Formula	Space group	Theory	Remark	Mean atomic volume [Å³/atom]
MgTe4Y2	C2/m	DFT-PBEsol	-	31
CaClSTl	R3m	r2SCAN+rVV10	-	28
HfTi4W	Cmmm	PET-MAD-S 1.6 (machine-learned potential)	-	18
BiNbTiZr5	Amm2	PET-OMat-S (machine-learned potential)	doubtful: it relaxed to a cell whose proportions differ from the given one's by over 8%	22